Calculated properties

| compound | space group | case | functional | remark | result |
|---|---|---|---|---|---|
| monoclinic PbCdSn2Te4 | C2/m | (010) slab, 11.1 Å film | DFT-PBEsol | - | conduction band minimum below the vacuum level 4.17 eV |
| ScPd7Ge2 | - | (100) film, about 8 Å thick (on the ordered crystal's own axes) | HSE12s | - | calculated band gap 0.00 eV |
| rhombohedral V2S3 | R-3c | (11-20) slab, 8.4 Å film | HISS | - | maximum local spin moment 1.916 μB |
| alpha-Sr2VO4 | I4/mmm | (100) slab, 7.6 Å film | r2SCAN+rVV10 | - | E_vac − E_F 2.56 eV |
| tetragonal HfTi2Ga2 | P4/mbm | (100) slab, 10.8 Å film | WC | - | average DOS within approximately ±0.2 eV of the Fermi level 1.228 states/eV per atom |
| tetragonal Li2RaSnSe4 | I-42m | - | MS-PBEl | - | electron band mass 0.52 m0 |
| monoclinic GaBP2 | Pm | neutral Ga antisite on the B site (site 1 of 3), 24-atom cell, from the pure elements | DFT-HSE06 | doubtful: it includes the strain energy of another functional's geometry | E_form -0.70 eV |
| tetragonal Ir3Co4 | I4/mmm | - | PET-OMat-S (machine-learned potential) | - | lowest optical phonon frequency at Γ (imaginary shown as negative) 69.62 cm-1 |
| rhombohedral Hf2GaC | R-3m | (11-20) slab, 9.8 Å film | DFT-HSE06 | - | calculated band gap 0.00 eV |
| Ti6C5 | C2/m | - | DFT-PBEsol | - | Debye temperature from elastic wave velocities 886.0 K |
| orthorhombic TaMoSi | Ima2 | (010) slab, 6.0 Å film | PET-OMat-S (machine-learned potential) | - | surface energy per unit area 2.81 J/m^2 |
| triclinic Sr2Mg2Sb3 | P-1 | neutral Sb vacancy (3-fold site), 28-atom cell | r2SCAN+rVV10 | - | M_tot per cell 1 μB; maximum local spin moment 0.171 μB |
| monoclinic La6P5S | C2/m | (010) slab, 18.9 Å film | SOGGA | - | average DOS within approximately ±0.2 eV of the Fermi level 0.262 states/eV per atom |
| δ-Pd2Al3 | - | (11-20) slab, 6.3 Å film | DFT-HSE06 | - | calculated band gap 0.00 eV |
| Sc4CP2 | Pbam | (100) surface, 12.9 Å film | HSEsol | doubtful: it includes the strain energy of another functional's geometry | surface energy per unit area 1.80 J/m^2 |
| rhombohedral Cs4BeAsP | R3m | - | DFT (LDA) | - | ε_∞ (isotropic average) 5.514; mean long-wavelength refractive index 2.348 |
| Zr13Re2Te12 | I4 | middle pair | r2SCAN+D3(BJ)-ATM+SOC | doubtful: it includes the strain energy of another functional's geometry | binding energy E_b of the defect pair (negative for attraction) -0.045 eV |
| hexagonal LaNiSb | P63/mmc | (11-20) slab, 10.9 Å film | DFT-r2SCAN | - | surface energy per unit area 1.16 J/m^2 |
| trigonal AgAlS2 | P3m1 | Fe on the Ag site, 1 in 9 | LDA+U | - | M_tot per cell 3 μB; maximum local spin moment 2.980 μB |
| Ba11Sr3 | C2/m | La substituting for Sr (12-fold site), 1 in 6 | DFT-r2SCAN | - | average DOS within approximately ±0.4 eV of the Fermi level 1.743 states/eV per atom |
| hexagonal V2Ru3Ir3 | P-6m2 | Cu on the Ir site, 1 in 9 | DFT-HSE06 | - | ΔE_sub 1.32 eV |
| In2Ga4Te5Se | - | As on the Te site (site 3 of 5) in a sheet, 1 in 15 | HSE12 | doubtful | ionisation energy 5.51 eV |
| hexagonal Hf6AuAs2 | P-62m | (10-10) slab, 6.4 Å film | DFT-r2SCAN | - | average nearest-neighbour interatomic distance 2.787 Å; film thickness t from the outermost nuclear positions 4.775 Å; shortest nearest-neighbor distance 2.763 Å |
| PdSe6I2 | P-1 | sheet, 2 layers | HSE06+D3 | - | calculated direct band gap 1.928 eV |
| Ag6ZnO8 | Fm-3m | - | MACE-MPA-0 (machine-learned potential) | - | formation energy from the elements -0.33 eV atom⁻¹ |
| alpha-RbN3 | - | Na on the Rb site, 1 in 8 | DFT-r2SCAN | - | unit-cell edge length a 6.232 Å; cell parameter along the c axis 7.321 Å; average distance from the dopant site to its 8 nearest neighbors 2.843 Å; change in cell volume per atom -4.082 % |
| monoclinic Ge2Sb2SeTe4 | Cm | (010) slab, 11.8 Å film | DFT (LDA) | doubtful: it includes the strain energy of another functional's geometry | surface energy per unit area 0.36 J/m^2 |
| trigonal AuAgCuIn | P3m1 | (11-20) slab, 8.9 Å film | r2SCAN+SOC | - | E_vac − E_F 4.36 eV |
| orthorhombic Mo3WPt4 | Fmm2 | - | PET-OMAD-S (machine-learned potential) | - | bulk modulus 293 GPa |
| Nb | - | Pt at a substitutional site, 1 in 32 | BEEF-vdW | - | ΔE_sub -1.63 eV |
| orthorhombic SrSn2Se3 | Pmc21 | - | DFT-PBEsol | - | formation energy from the elements -0.90 eV atom⁻¹ |
| monoclinic CsZnBr3 | C2/m | (001) slab, 11.6 Å film | SevenNet-l3i5 (machine-learned potential) | - | surface energy per unit area 0.03 J/m^2 |